Q: What does r2SCAN+rVV10 give for amorphous Ge28Te45S17Se10 (remark: a learned potential made the glass)?
A: The electronic contribution to the dielectric constant is 10.9 and the static dielectric constant is 18.8.

Task: estimate the r2SCAN+rVV10 result for amorphous Ge30Sb21S49 (remark: a learned potential made the glass).
Answer: electronic contribution to the dielectric constant 10.2 and static dielectric constant 22.8

Q: What does r2SCAN+rVV10 give for melt-quenched amorphous Hf33.7Al4.6O36.4N25.3 (remark: a learned potential made the glass)?
A: The electronic contribution to the dielectric constant is 5.51 and the static dielectric constant is 24.4.

Task: estimate the r2SCAN+rVV10 result for amorphous Sn74In19Si7 oxide (remark: a learned potential made the glass).
Answer: electronic contribution to the dielectric constant 4.18 and static dielectric constant 13.9

Q: What does r2SCAN+rVV10 give for melt-quenched amorphous Se-S-Ge (30 at.% S and 13 at.% Ge, balance Se) (remark: a learned potential made the glass)?
A: The electronic contribution to the dielectric constant is 5.89 and the static dielectric constant is 7.21.

Task: estimate the r2SCAN+rVV10 result for melt-quenched amorphous Zr-Si-Ba-O (cation ratio Zr:Si:Ba = 63:23:14) (remark: a learned potential made the glass).
Answer: electronic contribution to the dielectric constant 3.83 and static dielectric constant 16.2

Q: What does r2SCAN+rVV10 give for amorphous Zr37La36Hf27 oxide (remark: a learned potential made the glass)?
A: The electronic contribution to the dielectric constant is 4.42 and the static dielectric constant is 24.6.

Q: What does r2SCAN+rVV10 give for melt-quenched amorphous Si-P-Zn-O (cation ratio Si:P:Zn = 62:20:18) (remark: a learned potential made the glass)?
A: The electronic contribution to the dielectric constant is 2.31 and the static dielectric constant is 5.05.

Q: What does r2SCAN+rVV10 give for melt-quenched amorphous S-Ge (38 at.% Ge, balance S) (remark: a learned potential made the glass)?
A: The electronic contribution to the dielectric constant is 5.33 and the static dielectric constant is 8.62.

Q: What does r2SCAN+rVV10 give for melt-quenched amorphous B-Ge-Zr-Si-O (cation ratio B:Ge:Zr:Si = 32:23:23:22) (remark: a learned potential made the glass)?
A: The electronic contribution to the dielectric constant is 2.83 and the static dielectric constant is 7.38.

Q: What does r2SCAN+rVV10 give for melt-quenched amorphous Si-Al-Y-O (cation ratio Si:Al:Y = 48:32:20) (remark: a learned potential made the glass)?
A: The electronic contribution to the dielectric constant is 2.68 and the static dielectric constant is 7.94.

Q: What does r2SCAN+rVV10 give for melt-quenched amorphous Sn-In-Si-O (cation ratio Sn:In:Si = 38:32:30) (remark: a learned potential made the glass)?
A: The electronic contribution to the dielectric constant is 3.61 and the static dielectric constant is 11.5.

Task: estimate the r2SCAN+rVV10 result for melt-quenched amorphous Al-Na-O (cation ratio Al:Na = 65:35) (remark: a learned potential made the glass).
Answer: electronic contribution to the dielectric constant 2.49 and static dielectric constant 7.27

Task: estimate the r2SCAN+rVV10 result for melt-quenched amorphous Ti-Ta-Nb-O (cation ratio Ti:Ta:Nb = 37:33:30) (remark: a learned potential made the glass).
Answer: electronic contribution to the dielectric constant 4.76 and static dielectric constant 22.3

Task: estimate the r2SCAN+rVV10 result for melt-quenched amorphous Hf34.7Al3.9O33.8N27.6 (remark: a learned potential made the glass).
Answer: electronic contribution to the dielectric constant 5.66 and static dielectric constant 23.8

Task: estimate the r2SCAN+rVV10 result for amorphous Hf58La23Si14Al5 oxide (remark: a learned potential made the glass).
Answer: electronic contribution to the dielectric constant 3.93 and static dielectric constant 18.5

Task: estimate the r2SCAN+rVV10 result for amorphous In45Sn40W15 oxide (remark: a learned potential made the glass).
Answer: electronic contribution to the dielectric constant 4.29 and static dielectric constant 16.1

Task: estimate the r2SCAN+rVV10 result for melt-quenched amorphous Ge-As-Te-Se (30 at.% As, 22 at.% Te and 14 at.% Se, balance Ge) (remark: a learned potential made the glass).
Answer: electronic contribution to the dielectric constant 15.3 and static dielectric constant 23.4

Task: estimate the r2SCAN+rVV10 result for melt-quenched amorphous Al20.9Hf16.4O59.5N3.1 (remark: a learned potential made the glass).
Answer: electronic contribution to the dielectric constant 3.70 and static dielectric constant 13.6

Q: What does r2SCAN+rVV10 give for amorphous Si59Na33B8 oxide (remark: a learned potential made the glass)?
A: The electronic contribution to the dielectric constant is 2.19 and the static dielectric constant is 5.74.

Q: What does r2SCAN+rVV10 give for melt-quenched amorphous Sn-Al-In-O (cation ratio Sn:Al:In = 58:23:19) (remark: a learned potential made the glass)?
A: The electronic contribution to the dielectric constant is 4.06 and the static dielectric constant is 14.5.

Task: estimate the r2SCAN+rVV10 result for melt-quenched amorphous ITO (Sn:In = 64:36) (remark: a learned potential made the glass).
Answer: electronic contribution to the dielectric constant 4.31 and static dielectric constant 15.2

Task: estimate the r2SCAN+rVV10 result for melt-quenched amorphous Hf-Sc-O (cation ratio Hf:Sc = 55:45) (remark: a learned potential made the glass).
Answer: electronic contribution to the dielectric constant 4.38 and static dielectric constant 19.9

Q: What does r2SCAN+rVV10 give for melt-quenched amorphous Ti-Al-Hf-O (cation ratio Ti:Al:Hf = 40:33:27) (remark: a learned potential made the glass)?
A: The electronic contribution to the dielectric constant is 4.36 and the static dielectric constant is 18.0.

Task: estimate the r2SCAN+rVV10 result for melt-quenched amorphous Se-Ge-Te (38 at.% Ge and 22 at.% Te, balance Se) (remark: a learned potential made the glass).
Answer: electronic contribution to the dielectric constant 10.1 and static dielectric constant 17.6

Q: What does r2SCAN+rVV10 give for amorphous Si69B31 oxynitride with 34% N (remark: a learned potential made the glass; the cells have voids)?
A: The electronic contribution to the dielectric constant is 2.61 and the static dielectric constant is 4.71.

Task: estimate the r2SCAN+rVV10 result for melt-quenched amorphous Si-Y-Al-O (cation ratio Si:Y:Al = 47:31:22) (remark: a learned potential made the glass).
Answer: electronic contribution to the dielectric constant 2.86 and static dielectric constant 9.71

Task: estimate the r2SCAN+rVV10 result for amorphous In91Si9 oxide (remark: a learned potential made the glass).
Answer: electronic contribution to the dielectric constant 4.29 and static dielectric constant 15.5

Task: estimate the r2SCAN+rVV10 result for melt-quenched amorphous Zr-Ta-Ti-O (cation ratio Zr:Ta:Ti = 54:27:19) (remark: a learned potential made the glass).
Answer: electronic contribution to the dielectric constant 4.72 and static dielectric constant 22.1

Q: What does r2SCAN+rVV10 give for melt-quenched amorphous Ge-S-Se (32 at.% S and 21 at.% Se, balance Ge) (remark: a learned potential made the glass)?
A: The electronic contribution to the dielectric constant is 9.24 and the static dielectric constant is 17.3.

Task: estimate the r2SCAN+rVV10 result for melt-quenched amorphous Si-Ca-Zr-B-O (cation ratio Si:Ca:Zr:B = 55:20:17:8) (remark: a learned potential made the glass).
Answer: electronic contribution to the dielectric constant 2.70 and static dielectric constant 7.93

Q: What does r2SCAN+rVV10 give for melt-quenched amorphous Ti-Nb-O (cation ratio Ti:Nb = 89:11) (remark: a learned potential made the glass)?
A: The electronic contribution to the dielectric constant is 5.54 and the static dielectric constant is 32.8.